TASK gives interstitial hydrogen close to the interface of a-SiO2 on 1L MoS2 (z = 5.1 Å into a-SiO2 (z = 0 at interface 2), nearest bonded atoms 1 O at q = +1 and 1 Si at q = -1) (remark: one site in one model; a metastable level in HSE06; its depth differs with its charge; the same calculation in HSE06 missed its lab check) a 0/-1 transition energy above the valence-band top of single-layer MoS2 of 1.42 eV.

hybrid DFT (HSE06) predicts that interstitial cobalt (Co_i) in magnesium aluminum oxide spinel has a minimum Co–O interatomic distance in charge state +3 of 1.89 Å, a minimum Co–O interatomic distance in charge state +2 of 1.89 Å, a minimum Co–O interatomic distance in charge state +1 of 1.97 Å, a minimum Co–O interatomic distance in charge state 0 of 1.85 Å and a minimum Co–O interatomic distance in charge state -1 of 1.89 Å.

hybrid DFT (HSE06) predicts that Au on Si's site next to interstitial Cr in diamond cubic Si (Fd-3m) (charge 0, spin 3/2, about C3v symmetry, nucleus: Si with 4 Si at 2.32 to 2.36 Å, 6.0 Å from the atom with the most spin, mean of 3 alike) (remark: may be spin-contaminated; sensitive to the k-mesh; the isotropic part lacks core polarization) has a smallest-magnitude principal value of the ²⁹Si hyperfine tensor of 2.89 MHz, a ²⁹Si A-tensor principal component of second-largest magnitude of 3.15 MHz and a largest-magnitude principal component of A(²⁹Si) of 5.22 MHz.

DFT (r2SCAN) predicts that carbon at the aluminum position (C_Al) in aluminum nitride (AlN) (total magnetization (μB): 0 for q = -1, 1 for q = -2, metastable minimum for q = -1) (remark: it has rearranged away from the named sites; one charge is never the lowest (negative U); one vibration describes it poorly; from an extrapolated curve; such values missed their lab check) has a Huang–Rhys S of the final charge state -2 after a vertical transition at the geometry of charge state -1 of 55.

DFT (r2SCAN) predicts that an O atom (bonded to 3 In; 3.24 Å from the defect) at an O vacancy holding one H (charge -1; as H on metal; the missing O was bonded to 2 In and 1 Ga; nearest metals Ga at 1.9 Å, In at 2.1 Å, In at 2.3 Å, In at 3.2 Å and Ga at 3.3 Å) in non-crystalline In-Ga oxide of metal composition In:Ga = 2:1 (remark: not checked against measurements; a learned potential made the glass; metals trap two of the electrons, and in HSE06 such forms are almost never as stable as charge +1; without the cell's charged background, about 0.2 eV higher per unit of positive charge; with the core hole its sign may differ) has an O 1s binding energy shift in the initial-state approximation, relative to the O mean in the pristine film of -0.43 eV and an O 1s binding energy shift in the initial-state approximation, relative to the same atom without the defect of 0.02 eV.

hybrid DFT (HSE06) gives interstitial O near the interface of monoclinic HfO2(001) on amorphous SiO2 (5.1 Å into the monoclinic HfO2 from interface 2, bonded to 3 Hf + 1 O at charge +2, bonded to 3 Hf at charge -2) (remark: one site in one model; this method missed its lab check) an isotropic part of the 17O hyperfine tensor at the atom with the largest spin, charge state +1 of -49.8 MHz.

hybrid DFT (HSE06) predicts that interstitial Ru in alpha-Al2O3 (R-3c) (charge +1, spin 1/2, about Ci symmetry, nucleus: O with 4 Al at 1.86 to 2.06 Å and 1 Ru at 2.23 Å, 2.23 Å from the atom with the most spin, mean of 2 alike) has an isotropic ¹⁷O hyperfine constant A_iso of -101 MHz, an electron–nuclear dipolar coupling constant T for ¹⁷O (A∥ = A_iso + 2T) of -16.6 MHz, a site spin magnetisation (Voronoi-cell integration) of 0.103 electrons, a s contribution to the site's PAW-sphere spin magnetisation of 0.011 electrons and a p contribution to the site's PAW-sphere spin magnetisation of 0.076 electrons.

HSE06-D3(BJ)//r2SCAN+rVV10 gives the reaction O-H* + (O)2Zr(NMe2)2* → (O)3Zr(NMe2)* + HNMe2 (later ligand exchange; following O-H* + Zr(NMe2)4 → O-Zr(NMe2)3* + HNMe2 and then O-H* + O-Zr(NMe2)3* → (O)2Zr(NMe2)2* + HNMe2; the grafted Zr is bonded to four O of the surface) on monoclinic ZrO2(-111) ALD starting surface with 4.5 bridging hydroxyls (OH) per nm² (1.33 nm² simulation cell) (remark: r2SCAN+rVV10 missed its lab check on barriers; may be largely strain; the path ends above the lowest product, and the step's own rise may be far lower) an overall activation energy, largest rise from any state to a later one, with desorption included of 1.80 eV.

r2SCAN on r2SCAN+rVV10 geometries predicts that a surface Co atom (bonded to 9 Co, and to Cl and Zr of the adsorbate; 0.1 Å above the adsorbate-free surface's top heavy atom; one of 2 alike) beside intact adsorbed ZrCl4 on adsorbate-free Co(0001) (surface concentration Γ = 1.19 nm⁻²) has a ground-state QTAIM charge of Co of 0.11 e, a Bader charge of Co with the core hole (hole charge included) of 0.00 e, a ground-state μ_spin(Co) of 1.85 Bohr magnetons and a local spin magnetic moment on Co in the core-hole state of 0.52 Bohr magnetons.

BEEF-vdW on rev-vdW-DF2 geometries predicts that an ordered monolayer of the carboxylic acid C11H5F17O2 (R-COOH → RCOO* + H*, R = 1H,1H,2H,2H-perfluorodecyl, H* on a surface anion) on rutile GeO2, clean (110) surface (Γ = 2.8 molecules nm⁻², 1/cell) (remark: not checked against measurements; sensitive to the slab's thickness) has a reaction energy per molecule relative to the uncoated surface and gas-phase molecules (negative = favorable) of -2.49 eV.

RPBE predicts that a single Zn_ad on TiN(111) + 1 ML O (adlayer at the next N lattice positions) (adsorbed without reacting with the surface) (remark: the same calculation in r2SCAN+rVV10 missed its lab check; an idealized termination) has an Eb = E_slab + E_atom − E_slab+atom of 0.01 eV.

DFT (r2SCAN) gives S on Te's site at the Te core of the 30° Shockley partial in CdTe (F-43m) (Burgers vector 1/6⟨112⟩, line along ⟨110⟩, glide plane (111), lowest core structure found, one defect per 18.5 Å of line) (remark: this method missed its lab check in Si) a binding energy to the dislocation in charge state 0 (positive = attractive) of 0.13 eV.

RPBE//rev-vdW-DF2 gives Si3H8* → SiH3SiH2SiH2* + H* over RuSi(110) in the CsCl structure type, Ru/Si-terminated, carrying 3.1 PF3/nm² (periodic surface cell of 0.97 square nanometres) an Ea,app (from the gas-phase reactant) of 0.04 eV and a ΔΔE_TS (covered − clean, each vs. gas phase) of 1.62 eV.

r2SCAN on HSE06 geometries gives chromium at the gallium position (Cr_Ga) in gallium(III) nitride (GaN) (q = -1, S = 2, approx. C3v) a sum of Cr atomic spin populations of 3.54 electrons, a sum of Ga atomic spin populations of 0.19 electrons and a sum of N atomic spin populations of 0.27 electrons.

optB86b-vdW on r2SCAN geometries gives gallium diffusing by the vacancy mechanism in Ni2Al3 (P-3m1, no. 164) (on the Ni sublattice, in a pair with one Ni vacancy) (remark: not checked against measurements) a vacancy–solute binding energy, positive for attraction of 0.18 eV.

HISS predicts that carbon at the oxygen position adjacent to an oxygen vacancy (C_O–V_O) in monoclinic hafnia (first O site 4-coordinate by Hf, mean 2.20 Å, second O site 3-coordinate by Hf, mean 2.08 Å, spin-only moments 1 μB (charge +1) and 0 μB (charge 0)) (remark: one charge is never the lowest (negative U); such values missed their lab check) has a ΔE_rel at q = +1, initial geometry q = 0 of 1.08 eV, a Huang–Rhys S of the final charge state +1 after a vertical transition at the geometry of charge state 0 of 34, an effective mode energy in charge state +1, one-dimensional +1/0 configuration coordinate of 26 meV, a ΔE_rel at q = 0, initial geometry q = +1 of 1.13 eV, a Huang–Rhys S of the final charge state 0 after a vertical transition at the geometry of charge state +1 of 33 and an effective mode energy in charge state 0, one-dimensional +1/0 configuration coordinate of 28 meV.

r2SCAN molecular dynamics predicts that one impact of a neutral 5 eV H atom on bare (0001) surface of β-Si3N4 in a reconstructed form (0° off-normal, 0 K slab, initial line of flight 1.78 Å from N (z = 0.8 Å) and 0.46 Å from Si (z = 1.9 Å), depth z positive into the slab from the outermost host atom) (remark: one trajectory, not a mean) has a projectile kinetic energy Ek at time 12.6 fs of 4.05 eV, a projectile kinetic energy Ek at time 14.8 fs of 4.46 eV, a projectile kinetic energy Ek at time 16.9 fs of 4.59 eV, a projectile kinetic energy Ek at time 19 fs of 4.58 eV, a projectile kinetic energy Ek at time 23.3 fs of 4.55 eV and a projectile kinetic energy Ek at time 25.4 fs of 4.54 eV.

DFT (r2SCAN) gives interstitial C near the interface of nitrided SiO2 on the polar faces of 4H-SiC (1.8 Å into the amorphous SiO2 from interface 1, the Si face, (0001), of 4H-SiC against nitrided SiO2, bonded to 1 C + 1 H at charge +2, bonded to 1 C + 2 Si at charge -2, Fermi level at the VBM of 4H-SiC, against graphite) (remark: one site in one model; the defect moves or rebonds away from this site; not checked against measurements) a formation energy of the defect with charge q = +1 of -0.04 eV and a formation energy of the defect with charge q = 0 of 0.01 eV.

DD-PBE0 on HSE06 geometries gives silicon on the carbon site adjacent to interstitial oxygen (Si_C–O_i) in 4H-silicon carbide (4H polytype, charge +1, spin 1/2, on the quasi-cubic site of C, about C1 symmetry, nucleus: Si with 3 C at 1.85 to 1.90 Å, 1 O at 1.96 Å and 1 Si at 2.28 Å, 2.28 Å from the atom with the most spin) (remark: this charge is never the stable one; the isotropic part lacks core polarization) a ²⁹Si isotropic hyperfine coupling constant of -45.1 MHz and an axial component b of the ²⁹Si hyperfine tensor (A∥ = a + 2b) of -23.5 MHz.

ωB97M-V/SMD//B3LYP-D4 gives Si-O cleavage by aqueous acetic acid in a SiF3-OSi(OH)3 cluster representing SiO2 (associative pathway, 3 additional explicit waters, etchant concentration 1 mol/L) (remark: this method missed its lab check) an overall free-energy barrier ΔG‡ (25 °C, largest climb from the reactants or any earlier minimum) of 48.8 kJ/mol, a log10 of the Eyring rate constant per bond (s⁻¹) at 25 °C and 1 M etchant of 4.2 and a decimal logarithm of the second-order Eyring rate coefficient per bond in dm³ mol⁻¹ s⁻¹ at 25 °C and infinite dilution of 4.2.

r2SCAN+rVV10 gives the band of the bend of CH bonded to two C and Zr (the 5th highest in wavenumber of 6 such; 2 modes per cell) at the reacting site after the step O-SiMe3* + ZrCp(NMe2)3 → O-Zr(C5H5)(NMe2)2* + SiMe3(NMe2) (earlier: SiMe3(NMe2) binds at O-H and loses NMe2 as HNMe2) on α-cristobalite SiO2(101) with 4.9 single silanols per nm² (1.6 nm² cell) (remark: such values missed their lab check in r2SCAN+rVV10; the product may have lower forms) an ω_harm (intensity-weighted mean) of 909 cm^-1 and a harmonic frequency of the deuterated isotopologue (D replacing H) of 737 cm^-1.

r2SCAN ΔSCF on r2SCAN+rVV10 geometries gives a Cl atom (in Cl5Si2; bonded to Si; one of 5 alike) of the adsorbed product of the step O-H* + Si2Cl6 → O-Si(SiCl3)Cl2* + HCl (SiCl3 = trichlorosilyl) on GaAs(110), with one OH on each top Ga and one H on each top As (coverage 0.74 per nm²) (remark: not checked against measurements; the surface is metastable, as it has a lower form; the product may have lower forms) a Cl 2p3/2 BE shift (reference: Cl attached to Si in Si2Cl6 vapor) of -1.17 eV, a ΔBE_initial(Cl 2p3/2) vs. Cl bonded to Si in Si2Cl6(g) of -0.24 eV and a Cl 2p3/2 core-level shift minus its initial-state part, relative to Cl bonded to Si in gas-phase Si2Cl6 of -0.93 eV.

r2SCAN+rVV10 gives wurtzite AlN:Zr with 6.25% cation-site substitution and 2.08% of cation sites vacant for charge compensation (film orientation (0001), biaxial strain -2%, one Al44Zr3N48 SQS, switching path: uniform, via layered hexagonal) an anion switching displacement relative to the cations (mean) of 1.202 Å and a mean effective charge of an anion over its switching displacement of -2.94 e.

r2SCAN+rVV10//rev-vdW-DF2 gives the CH2CC* fragmentation step giving CH2* + C2* on a Ti5Si3(0001) slab with an Si/Ti mixed termination (remark: the same calculation in rev-vdW-DF2 missed its lab check; run without spin, with rev-vdW-DF2's change with spin added; the program warned about an electronic state) a transition-state energy relative to the adsorbed reactant of 1.04 eV.